Simulation summary

Bi1 Li1 Mg2 Na2 O6 in C2/m by DFT-r2SCAN -> formation energy -2.04 eV per atom